crystal; symmetry; method; a-axis Seebeck coefficient αa (undoped, T = 600 K) [uV/K]; a-axis Seebeck coefficient αa (undoped, T = 900 K) [uV/K]; Seebeck coefficient along b at zero doping and T = 600 K [uV/K]; Seebeck coefficient along b at zero doping and T = 900 K [uV/K]; intrinsic c-axis thermopower at 600 K [uV/K]; intrinsic c-axis thermopower at 900 K [uV/K]
Cd2ZnSe3; Imm2; r²SCAN+SOC; -656; -435; -778; -505; -730; -474